First-principles data

Formula; System; Functional; Remark; Gibbs energy of the product complex relative to the separated reactants (25 °C) [kJ/mol]
attack of aqueous F⁻, accompanied by NH4⁺, on SiGe (modeled by the SiH2(OH)-GeH3 cluster) with rupture of the Si–Ge bond; 1 M pre-complexed etchant, +3 explicit H2O, associative route; ωB97M-V/SMD//B3LYP-D4; this method missed its lab check; -64.8
aqueous-phase Si–O bond breaking in the Si(OH)3-OB(OH)2 borosilicate-glass cluster model by anionic HF2⁻ with NH4⁺; 1 M pre-complexed etchant, +3 explicit H2O, associative route; PBE0-D3(BJ)/SMD//B3LYP-D4; this method missed its lab check; -1.5
the aqueous cleavage of the Ge-Ge bond of Ge(OH)2-Ge on an edge of a ten-atom cage cut from germanium and capped with H, as on a (100) face (a cluster model of germanium) by F⁻; 3 further explicit waters, etchant at 1 mol/L, associative path; r2SCAN-D4/SMD//B3LYP-D4; this method missed its lab check; 51.0
the aqueous cleavage of the Ge-Si bond of GeHF2-SiH3 (a cluster model of SiGe) by HF; 3 further explicit waters, etchant at 1 mol/L, direct path with no adduct; DLPNO-CCSD(T)/CBS//B3LYP-D4 plus ωB97M-V/SMD solvation; this method missed its lab check; 9.7
Si–C bond cleavage in the SiC or SiCO cluster model SiF3-CH2Si(OH)3 by F⁻ in aqueous solution; 1 M etchant, 3 more waters treated explicitly, associative channel; ωB97M-V/C-PCM//B3LYP-D4; this method missed its lab check; -122.4
aqueous-phase scission of the silicon–oxygen bond in Si(OH)2F-OSiH3 (a molecular model for SiO2) by the OH⁻ ion; 1 M etchant, 6 more waters treated explicitly, associative channel; r2SCAN-D4/SMD//B3LYP-D4; this method missed its lab check; -34.7
HF2⁻ attack, with NH4⁺, on the Si-Si bond of SiH(OH)-Si in water, at an edge site of a ten-atom Si cluster capped with H that models a Si(100) surface; 1 M pre-complexed etchant, +3 explicit H2O, associative route; LC-ωPBE-D3(BJ)/SMD//B3LYP-D4; this method missed its lab check; -45.8
the aqueous cleavage of the Si-O bond of SiF3-OSi(OH)3 (a cluster model of SiO2) by HF; 2 further explicit waters, etchant at 1 mol/L, associative path; r2SCAN-D4/SMD//B3LYP-D4; this method missed its lab check; 7.1
Si-O bond cleavage in Si(C(CH3)3)(OH)2-OSiH3 by H3PO4 in aqueous solution (low-k film or silane monolayer cluster model); 1 M etchant, 3 more waters treated explicitly, associative channel; ωB97M-V/SMD//B3LYP-D4; this method missed its lab check; 26.4
HF-mediated Mo–O bond scission in the MoO3 model cluster MoO2(OH)-OMoO2OH in water; 6 extra explicit H2O, [etchant] = 1 M, incoming ligand coordinates to the metal first; PBE0-D3(BJ)/SMD//B3LYP-D4; "this method missed its lab check; includes the metal's uptake of water; the metal may hold too few waters; forms with a further bridge, which can be much lower, were left out"; 17.5
HF-mediated Si–O bond scission in the SiO2 model cluster Si(OH)3-OSi(OH)3 in water; 1 M etchant, 4 more waters treated explicitly, associative channel; ωB97M-V/C-PCM//B3LYP-D4; this method missed its lab check; 2.8
Si-Si bond-breaking attack of NH2O⁻(aq) on the SiH(OH)2-SiH3 cluster model of silicon; 1 M etchant, 3 more waters treated explicitly, associative channel; DLPNO-CCSD(T)/CBS//B3LYP-D4 plus ωB97M-V/SMD solvation; this method missed its lab check; -123.3
acid hydrolysis of the Si–O bond in the SiO2 cluster model Si(OH)F2-OSiH3 by aqueous H3O⁺; cluster-continuum, 1 added explicit waters, etchant at 1 M, addition–elimination via an adduct; DLPNO-CCSD(T)/CBS//B3LYP-D4 plus ωB97M-V/SMD solvation; "this method missed its lab check; with so few waters the separated reactants lie too high, so the etchant seems too reactive"; 49.8
the aqueous cleavage of the Si-O bond of SiH2(OSiH3)-OSiH3 (a cluster model of hydrogen silsesquioxane) by H3PO4; 3 further explicit waters, etchant at 1 mol/L, associative path; ωB97M-V/SMD//B3LYP-D4; this method missed its lab check; 30.2
Si–O bond cleavage in Si(OH)3-OH by HF with H3O⁺ in aqueous solution; 1 M pre-complexed etchant, +3 explicit H2O, associative route; ωB97M-V/SMD//B3LYP-D4; this method missed its lab check; -8.2
Si-N bond-breaking reaction in wet etching of silicon nitride (modeled as a Si(NH2)2(OH)-NH2 cluster) by aqueous OH⁻ with N(CH3)4⁺; 1 M pre-complexed etchant, +3 explicit H2O, associative route; LC-ωPBE-D3(BJ)/SMD//B3LYP-D4; this method missed its lab check; -44.1